DFT results

PBEsol ΔSCF on r2SCAN+rVV10 geometries predicts that a C atom (in C2H4O2; bonded to 2 O and C, and to C of the surface) of reacted acetic acid (turned into C3H7O2 (with CH3 from the slab, on Si)) on amorphous SiO2 with 2.1 OSiMe3 and 2.1 OH per nm² (coverage 0.69 per nm²) (remark: its lab check passed, but had no case like this; one small patch, and a learned potential made the glass; the surface is metastable, as it has a lower form; other products may be lower) has a core-level C 1s binding energy (from the vacuum level of the adsorbate-free surface, calibrated to one measured line) of 292.69 eV.